Simulation summary

amorphous Ga-Zn oxide (Ga:Zn = 1:2), O atom (bonded to 3 Ga and 1 Zn; 2.81 Å from the defect) at an O vacancy holding one H (charge +1; as H on metal; the missing O was bonded to 2 Ga and 1 Zn; nearest metals Ga at 1.8 Å, Zn at 1.9 Å, Zn at 2.5 Å, Ga at 3.2 Å and Zn at 3.6 Å); LAK on r2SCAN geometries (remark: such values missed their lab check; a learned potential made the glass; includes a lasting rearrangement of the glass); ¹⁷O NMR quadrupolar coupling parameter C_Q: 1.58 MHz
amorphous mixed oxide of indium, gallium and zinc in the atomic proportions 2:2:1, O atom (bonded to 2 In, 1 Ga and 1 Zn at 1.91 to 2.17 Å), defect-free, melt-quenched sample 7; r2SCAN (remark: such values missed their lab check; a learned potential made the glass); ¹⁷O NMR quadrupolar coupling parameter C_Q: 1.21 MHz; quadrupole asymmetry parameter η: 0.79
amorphous In-Ga-Zn oxide (In:Ga:Zn = 1:1:2), O atom (neighbours Ga at 1.86 Å (which has 4 O), Zn at 2.02 Å (4 O), Zn at 2.10 Å (4 O), In at 2.34 Å (5 O); 2.66 Å from the defect) at interstitial H (charge -1; as H on metal; nearest metals Ga at 1.7 Å, In at 1.9 Å, Zn at 2.7 Å, In at 3.1 Å and Zn at 3.2 Å); HSE06 on r2SCAN geometries (remark: such values missed their lab check; a learned potential made the glass; usually not the lowest form at this charge; the sign means little, as η is near 1); ¹⁷O NMR quadrupolar coupling parameter C_Q: 2.10 MHz; quadrupole asymmetry parameter η: 0.91
amorphous Ga2O3, O atom (bonded to 4 Ga; 3.27 Å from the defect) at an O vacancy (charge +2; the missing O was bonded to 3 Ga; nearest metals Ga at 1.7 Å, Ga at 2.0 Å, Ga at 2.0 Å, Ga at 3.0 Å and Ga at 3.5 Å); LAK on r2SCAN geometries (remark: such values missed their lab check; a learned potential made the glass; includes a lasting rearrangement of the glass); ¹⁷O NMR quadrupolar coupling parameter C_Q: 3.36 MHz
amorphous mixed oxide of indium, gallium and zinc in the atomic proportions 4:2:3, O atom (bonded to 4 In; 3.37 Å from the defect) at an O vacancy holding one H (charge +1; as H on metal; the missing O was bonded to 3 In and 1 Zn; nearest metals In at 2.1 Å, In at 2.3 Å, Zn at 2.4 Å, In at 2.7 Å and Zn at 3.1 Å); HSE06 on r2SCAN geometries (remark: such values missed their lab check; a learned potential made the glass); ¹⁷O NMR quadrupolar coupling parameter C_Q: 2.69 MHz
amorphous In-Zn-O with In:Zn = 1:2, O atom (bonded to 2 In and 3 Zn; 3.07 Å from the defect) at interstitial H (charge +1; as a hydroxyl; nearest metals Zn at 2.5 Å, In at 2.5 Å, In at 2.7 Å, In at 2.7 Å and In at 2.8 Å); HSE06 on r2SCAN geometries (remark: such values missed their lab check; a learned potential made the glass); ¹⁷O NMR quadrupolar coupling parameter C_Q: 2.83 MHz
amorphous InGaZnO4 quenched at 3 K/ps, O atom (bonded to 2 Ga and 1 Zn at 1.82 to 1.99 Å), defect-free, melt-quenched sample 7; r2SCAN with semicore states (remark: such values missed their lab check; a learned potential made the glass); ¹⁷O NMR quadrupolar coupling parameter C_Q: 4.93 MHz
amorphous mixed oxide of indium, gallium and zinc in the atomic proportions 2:1:1, O atom (bonded to 3 In and 1 Zn; 2.84 Å from the defect) at an O vacancy (charge 0; the missing O was bonded to 4 In; nearest metals In at 1.7 Å, In at 1.9 Å, In at 2.4 Å, In at 2.7 Å and In at 3.6 Å); r2SCAN (remark: such values missed their lab check; a learned potential made the glass); ¹⁷O NMR quadrupolar coupling parameter C_Q: 2.99 MHz; quadrupole asymmetry parameter η: 0.50
amorphous mixed oxide of indium, gallium and zinc in the atomic proportions 10:1:1, O atom (bonded to 3 In and 1 Zn; 3.52 Å from the defect) at an O vacancy (charge +2; the missing O was bonded to 3 In and 1 Zn; nearest metals Zn at 2.1 Å, In at 2.2 Å, In at 2.3 Å, In at 2.3 Å and Ga at 3.4 Å); HSE06 on r2SCAN geometries (remark: such values missed their lab check; a learned potential made the glass); ¹⁷O NMR quadrupolar coupling parameter C_Q: 3.40 MHz
amorphous In2O3, O atom (bonded to 4 In; 2.63 Å from the defect) at an O vacancy holding two H (charge +2; as one H on metal and a hydroxyl; the missing O was bonded to 4 In; nearest metals In at 2.0 Å, In at 2.3 Å, In at 2.4 Å, In at 3.0 Å and In at 3.7 Å); r2SCAN (remark: such values missed their lab check; a learned potential made the glass); ¹⁷O NMR quadrupolar coupling parameter C_Q: 2.76 MHz; quadrupole asymmetry parameter η: 0.60
amorphous Ga-Zn oxide (Ga:Zn = 1:1), O atom (bonded to 3 Ga; 2.62 Å from the defect) at an O vacancy holding one H (charge +1; as H on metal; the missing O was bonded to 3 Ga; nearest metals Ga at 1.7 Å, Ga at 2.0 Å, Ga at 2.7 Å, Zn at 3.2 Å and Zn at 3.2 Å); r2SCAN (remark: such values missed their lab check; a learned potential made the glass); ¹⁷O NMR quadrupolar coupling parameter C_Q: 6.05 MHz; quadrupole asymmetry parameter η: 0.12
amorphous In-Ga-Zn oxide (In:Ga:Zn = 1:3:2), O atom (bonded to 2 Ga and 2 Zn; 3.04 Å from the defect) at an O vacancy holding one H (charge -1; as H on metal; the missing O was bonded to 1 In, 1 Ga and 2 Zn; nearest metals Ga at 1.5 Å, Zn at 1.9 Å, Zn at 2.6 Å, In at 2.7 Å and Ga at 3.6 Å); r2SCAN (remark: such values missed their lab check; a learned potential made the glass; it may ionize in a larger cell; metals trap two of the electrons, and in HSE06 such forms are almost never as stable as charge +1); ¹⁷O NMR quadrupolar coupling parameter C_Q: -1.95 MHz; quadrupole asymmetry parameter η: 0.79
amorphous mixed oxide of indium, gallium and zinc in the atomic proportions 3:1:1, O atom (bonded to 3 In and 1 Ga; to 2 In and 1 Ga without the defect; 2.28 Å from the defect) at interstitial H (charge -1; as H on metal; nearest metals In at 1.8 Å, Ga at 1.9 Å, In at 2.8 Å, In at 3.0 Å and In at 3.2 Å); r2SCAN (remark: such values missed their lab check; a learned potential made the glass; usually not the lowest form at this charge); ¹⁷O NMR quadrupolar coupling parameter C_Q: 4.03 MHz; quadrupole asymmetry parameter η: 0.33
amorphous mixed oxide of indium, gallium and zinc in the atomic proportions 3:1:2, O atom (bonded to 1 In, 1 Ga and 2 Zn at 1.91 to 2.11 Å), defect-free, melt-quenched sample 1; r2SCAN with semicore states (remark: such values missed their lab check; a learned potential made the glass); ¹⁷O NMR quadrupolar coupling parameter C_Q: 1.68 MHz
amorphous In-Ga-Zn oxide (In:Ga:Zn = 2:3:1), O atom (bonded to 1 In and 2 Ga; 2.77 Å from the defect) at an O vacancy holding one H (charge -1; as H on metal; the missing O was bonded to 2 In and 1 Ga; nearest metals Ga at 1.8 Å, In at 2.2 Å, In at 2.2 Å, Ga at 3.4 Å and In at 3.5 Å); HSE06 on r2SCAN geometries (remark: such values missed their lab check; a learned potential made the glass; it may ionize in a larger cell; metals trap two of the electrons, and in HSE06 such forms are almost never as stable as charge +1; includes a lasting rearrangement of the glass); ¹⁷O NMR quadrupolar coupling parameter C_Q: 5.25 MHz
amorphous In-Ga-O with In:Ga = 2:1, O atom (bonded to 4 In; 3.23 Å from the defect) at interstitial H (charge -1; as a hydroxyl; nearest metals In at 2.5 Å, Ga at 2.5 Å, In at 2.6 Å, In at 2.6 Å and In at 2.9 Å); HSE06 on r2SCAN geometries (remark: such values missed their lab check; a learned potential made the glass; it may ionize in a larger cell; metals trap two of the electrons, and in HSE06 such forms are almost never as stable as charge +1; includes a lasting rearrangement of the glass); ¹⁷O NMR quadrupolar coupling parameter C_Q: 3.76 MHz